With r2SCAN on r2SCAN+rVV10 geometries, we obtain for a surface Ti atom (bonded to 5 O, and to O of the adsorbate; 1.6 Å below the adsorbate-free surface's top heavy atom) beside the adsorbed product of the step OH* + HCOOH → O2CH* + H2O on OH-terminated anatase TiO₂(001) (4.7 terminal OH nm⁻²) (at a coverage of 0.78/nm²) (remark: the real surface's full reconstruction is left out; the product may have lower forms) a ground-state QTAIM charge of Ti of 2.35 e and a Bader charge of Ti with the core hole (hole charge included) of 2.14 e.